{"compound": "SiH₃CH₃ adsorbed on Co/Si-terminated CoSi(100) precovered with 1.9 ethylcyclopentadienyl groups per square nanometre", "system": "A = 1.56 nm²", "method": "rev-vdW-DF2", "remark": "it may split as it lands", "nearest-neighbour Si_ads–Co_surf distance [Å]": 2.30, "minimum Si(ads)-Si(surf) bond distance [Å]": 2.74, "nearest-neighbour H_ads–Co_surf distance [Å]": 1.50, "C-H bond length of the adsorbed species [Å]": 1.10, "C-Si bond length of the adsorbed species [Å]": 1.89, "largest Si-H bond length inside the adsorbate [Å]": 1.84}